{"compound": "gaseous n-C3F7OCF=CF2", "system": "name: perfluoro(propyl vinyl ether)", "method": "B2GP-PLYP-D3(BJ)//ωB97X-D3(BJ)", "remark": "not checked against measurements", "anion vertical detachment energy [eV]": 2.50}
{"compound": "gaseous Zr(MeCp)", "system": "name: (methylcyclopentadienyl)zirconium", "method": "CCSD(T)//ωB97X-D3(BJ)", "remark": "not checked against measurements", "anion vertical detachment energy [eV]": 0.87}